Simulation summary

Task: estimate the r2SCAN result for CaAg10In2 (space group Fmmm).
Answer: plasma frequency 5.38 eV, rms Fermi velocity 8.72 ×10⁵ m/s, resistivity times mean free path 15.8 ×10⁻¹⁶ Ω m², lowest plasma frequency 5.20 eV, highest plasma frequency 5.65 eV and resistivity times mean free path along best axis 14.5 ×10⁻¹⁶ Ω m²